{"compound": "BaRh12B6", "space_group": "R-3m", "method": "r²SCAN", "interband ε2 (0.5 eV)": 94, "interband ε2 (0.75 eV)": 56, "interband ε2 (1 eV)": 39, "interband ε2 (1.25 eV)": 30, "interband ε2 (1.5 eV)": 28, "interband ε2 (2 eV)": 21}